First-principles data

Within GGA-PBE, PbSnCl4 in Pmn21 is found to have an effective mass of electrons of 0.85 m_e.
MgInAlO₄ in R3m was studied in GGA-PBEsol, where its effective mass of electrons equals 0.30 m_e.